Computed values

GaN (gallium mononitride), Si on the Ga site next to Mn on the Ga site, charge +1, spin 2, about Cs symmetry, nucleus: Ga with 4 N at 1.93 to 2.01 Å, 3.13 Å from the atom with the most spin, mean of 2 alike by HSE06 (remark: the isotropic part lacks core polarization) → principal value of A(⁶⁹Ga) closest to zero 10.6 MHz, middle principal value of A(⁶⁹Ga) by magnitude 10.9 MHz, ⁶⁹Ga A-tensor eigenvalue of largest magnitude 13.0 MHz
GaP (gallium monophosphide), H interstitial defect next to Zn on the Ga site, charge -1, spin 1/2, about Cs symmetry, nucleus: Ga with 4 P at 2.34 to 2.37 Å and 1 H at 2.54 Å, 3.85 Å from the atom with the most spin, mean of 2 alike by HSE06 (remark: this charge is never the stable one; the isotropic part lacks core polarization) → principal value of A(⁶⁹Ga) closest to zero 191 MHz, middle principal value of A(⁶⁹Ga) by magnitude 191 MHz, ⁶⁹Ga A-tensor eigenvalue of largest magnitude 203 MHz
GaAs (gallium monoarsenide), vacancy on the As sublattice next to Si on the As site, charge -1, spin 1/2, about C1 symmetry, nucleus: Ga with 3 As at 2.50 to 2.62 Å and 1 Ga at 2.90 Å, 3.58 Å from the atom with the most spin by HSE06 (remark: this charge is never the stable one; rough, as it's sensitive to the k-mesh; the isotropic part lacks core polarization) → principal value of A(⁶⁹Ga) closest to zero 219 MHz, middle principal value of A(⁶⁹Ga) by magnitude 226 MHz, ⁶⁹Ga A-tensor eigenvalue of largest magnitude 246 MHz
beta-gallium sesquioxide, W on the Ga site, charge +1, spin 1, on the Ga site with 6 O at a mean 2.00 Å, about C1 symmetry, nucleus: Ga with 6 O at 1.91 to 2.13 Å, 3.13 Å from the atom with the most spin by HSE06 (remark: the isotropic part lacks core polarization) → principal value of A(⁶⁹Ga) closest to zero 96.5 MHz, middle principal value of A(⁶⁹Ga) by magnitude 96.8 MHz, ⁶⁹Ga A-tensor eigenvalue of largest magnitude 101 MHz